Calculated properties

| formula | symmetry | method | cV(298 K) [J/(g K)] |
|---|---|---|---|
| ZnGa2Te3S | P1 | r²SCAN+rVV10 | 0.267 |
| Cu2GaAlSe2S2 | C2 | r2SCAN | 0.406 |
| magnesium cobalt vanadium oxide MgCo2V2O8 | C2/m | r²SCAN+U | 0.641 |
| Ni2PdTiO6 | R3 | r²SCAN+U | 0.515 |